{"formula": "rhombohedral Sr₈Ir₄CoPt₃", "sg": "#160", "xc": "PBEsol+SOC", "density of electronic states g(E) within roughly 0.4 eV on either side of the Fermi level [states/eV per atom]": 0.785, "highest spin magnetic moment among all atomic sites [Bohr magnetons]": 1.319, "largest absolute orbital contribution to an atom's magnetic moment [Bohr magnetons]": 0.062}
{"formula": "tetragonal TaPt₆Sn", "sg": "#123", "case": "same cell size and shape as TaPt₆Ga", "xc": "DFT (r2SCAN)", "avg. NN distance rNN [Å]": 2.745, "average nearest-neighbor distance at the 12-coordinate Sn site [Å]": 2.827}
{"formula": "B2PSb", "sg": "P3m1", "xc": "PET-MAD-S 1.6 (machine-learned potential)", "E_form [eV per atom]": 0.08}
{"formula": "orthorhombic MgCd₃Hf₄Bi₄", "sg": "#38", "xc": "DFT (r2SCAN)", "computed E_gap [eV]": 0.00}